First-principles data

compound; functional; remark; result
amorphous Ge19Te47Se34; r²SCAN+rVV10; "a learned potential made the glass; this method failed its lab check; its conductivities tend to be low"; "Allen-Feldman thermal conductivity at 100 K 0.122 W/(m·K); Allen-Feldman thermal conductivity at 150 K 0.127 W/(m·K); Allen-Feldman thermal conductivity at 200 K 0.129 W/(m·K); Allen-Feldman thermal conductivity at 250 K 0.130 W/(m·K); Allen-Feldman thermal conductivity at 400 K 0.131 W/(m·K); Allen-Feldman thermal conductivity at 500 K 0.131 W/(m·K)"
amorphous B60C40 at 1.830 g/cm³; r²SCAN+rVV10; "a learned potential made the glass; this method failed its lab check; its conductivities tend to be low"; "Allen-Feldman thermal conductivity at 100 K 0.382 W/(m·K); Allen-Feldman thermal conductivity at 150 K 0.666 W/(m·K); Allen-Feldman thermal conductivity at 200 K 0.927 W/(m·K); Allen-Feldman thermal conductivity at 250 K 1.14 W/(m·K); Allen-Feldman thermal conductivity at 400 K 1.56 W/(m·K); Allen-Feldman thermal conductivity at 500 K 1.70 W/(m·K)"
Te84Ga9Ge7 glass; r²SCAN+rVV10; "a learned potential made the glass; this method failed its lab check; its conductivities tend to be low"; "Allen-Feldman thermal conductivity at 100 K 0.125 W/(m·K); Allen-Feldman thermal conductivity at 150 K 0.129 W/(m·K); Allen-Feldman thermal conductivity at 200 K 0.131 W/(m·K); Allen-Feldman thermal conductivity at 250 K 0.131 W/(m·K); Allen-Feldman thermal conductivity at 400 K 0.132 W/(m·K); Allen-Feldman thermal conductivity at 500 K 0.132 W/(m·K)"
Si0.77Y0.18Ca0.05O0.87N0.66 glass; r²SCAN+rVV10; "a learned potential made the glass; this method failed its lab check; its conductivities tend to be low"; "Allen-Feldman thermal conductivity at 100 K 0.397 W/(m·K); Allen-Feldman thermal conductivity at 150 K 0.576 W/(m·K); Allen-Feldman thermal conductivity at 200 K 0.706 W/(m·K); Allen-Feldman thermal conductivity at 250 K 0.802 W/(m·K); Allen-Feldman thermal conductivity at 400 K 0.974 W/(m·K); Allen-Feldman thermal conductivity at 500 K 1.04 W/(m·K)"
Te47S34Sb19 glass; r²SCAN+rVV10; "a learned potential made the glass; this method failed its lab check; its conductivities tend to be low"; Allen-Feldman thermal conductivity at 600 K 0.152 W/(m·K)
Al0.42Si0.36Hf0.22O1.28N0.34 glass; r²SCAN+rVV10; "a learned potential made the glass; this method failed its lab check; its conductivities tend to be low"; Allen-Feldman thermal conductivity at 600 K 1.12 W/(m·K)
Hf0.64Al0.36O1.3N0.35 glass; r²SCAN+rVV10; "a learned potential made the glass; this method failed its lab check; its conductivities tend to be low"; "Allen-Feldman thermal conductivity at 100 K 0.371 W/(m·K); Allen-Feldman thermal conductivity at 150 K 0.528 W/(m·K); Allen-Feldman thermal conductivity at 200 K 0.654 W/(m·K); Allen-Feldman thermal conductivity at 250 K 0.750 W/(m·K); Allen-Feldman thermal conductivity at 400 K 0.913 W/(m·K); Allen-Feldman thermal conductivity at 500 K 0.966 W/(m·K)"
GeO2-TeO2 glass (molar ratio 22:78); r²SCAN+rVV10; "a learned potential made the glass; this method failed its lab check; its conductivities tend to be low"; Allen-Feldman thermal conductivity at 600 K 0.562 W/(m·K)
Se83In17 glass; r²SCAN+rVV10; "a learned potential made the glass; this method failed its lab check; its conductivities tend to be low"; "Allen-Feldman thermal conductivity at 100 K 0.135 W/(m·K); Allen-Feldman thermal conductivity at 150 K 0.142 W/(m·K); Allen-Feldman thermal conductivity at 200 K 0.144 W/(m·K); Allen-Feldman thermal conductivity at 250 K 0.146 W/(m·K); Allen-Feldman thermal conductivity at 400 K 0.147 W/(m·K); Allen-Feldman thermal conductivity at 500 K 0.148 W/(m·K)"
TiO2–Bi2O3 glass (81 mol% TiO2, 19 mol% Bi2O3); r²SCAN+rVV10; "a learned potential made the glass; this method failed its lab check; its conductivities tend to be low"; "Allen-Feldman thermal conductivity at 100 K 0.396 W/(m·K); Allen-Feldman thermal conductivity at 150 K 0.578 W/(m·K); Allen-Feldman thermal conductivity at 200 K 0.713 W/(m·K); Allen-Feldman thermal conductivity at 250 K 0.809 W/(m·K); Allen-Feldman thermal conductivity at 400 K 0.965 W/(m·K); Allen-Feldman thermal conductivity at 500 K 1.01 W/(m·K)"
Se54S31Sb15 glass; r²SCAN+rVV10; "a learned potential made the glass; this method failed its lab check; its conductivities tend to be low"; Allen-Feldman thermal conductivity at 600 K 0.140 W/(m·K)
B68N32 glass (density 3.021 g/cm³); r²SCAN+rVV10; "a learned potential made the glass; this method failed its lab check; its conductivities tend to be low"; Allen-Feldman thermal conductivity at 600 K 3.20 W/(m·K)